crystal & space group & theory & theoretical Eg [eV] \\
\hline
BeY2O4 & Pnma, #62 & r²SCAN & 4.73 \\
CuLiP2N4 & P222_1, #17 & HSE06 & 3.33 \\
CuMnVO4 & Cmcm & r²SCAN & 1.27 \\
V3BiO9 & C222_1, #20 & HSE06 & 4.00 \\
AlGa7In2As10 & P1, #1 & HSE06 & 1.32 \\
NbNaN2 & R-3m, #166 & HSE06 & 1.97 \\
NaBa3GaAs2Te2 & P21/c & HSE06 & 1.63 \\
Ge15OsO32 & C2, #5 & r2SCANh & 1.59 \\
Mn3NiMgO8 & R-3m, #166 & r2SCAN+U & 2.13 \\
Cd26KSe26I & F-43m, #216 & HSEsol & 1.31 \\
Mn2GeO6 & P4_2/mnm, #136 & r2SCAN+U & 1.09 \\
MoCa2SrO6 & P-1, #2 & r2SCANh & 3.75 \\
NbSeF9 & R3 & DD-RSH-CAM with spin-orbit coupling & 10.23 \\
CsBa7Cu4As7O32S & Pm, #6 & r2SCAN+U & 2.07 \\
CuLu2CsTeSe3 & Cmcm, #63 & an optimally tuned hybrid with spin-orbit coupling & 2.34 \\
SrMgB2O5 & C2/c & HSE06 & 6.96 \\